DFT results

Compound, Space group, Case, Theory, Remark, Result
Cd2Sn2P3Sb, No. 5, (010) in-plane biaxial strain of +4.5%, PET-OMat-S (machine-learned potential), -, volume 29.5 Å³/atom
Ga3Al2P5, No. 119, -, r2SCAN, without LO-TO splitting, highest zone-center phonon frequency 478 cm-1
Cd3HgS2Se2, No. 160, "+3.38% shear, axes [0001] and [11-20]", HSE06, -, lowest optical phonon at the zone centre (negative if imaginary) 23.59 cm⁻¹
TiPdNiGa, F-43m, -, LDA (VWN), -, calculated band gap 0.00 eV